DFT results

r²SCAN gives CuBS2 (space group I-42d) a median energy of the optical transitions of 5.934 eV.